Simulation summary

r2SCAN+rVV10 run on N2O adsorbed on hydroxylated monoclinic ZrO2(-111) with 4.5 × 10¹⁴ bridging OH per cm², undissociated, 0.75 molecules/nm² finished: shortest bond from adsorbate O to surface Zr = 2.60 Å, largest change in N-O bond length on adsorption = 0.010 Å, largest change in N-N bond length on adsorption = -0.007 Å